Computed values

WTeSe (#164); strained cells' levels (r²SCAN, without spin-orbit coupling); electrons' deformation potential 2.0 eV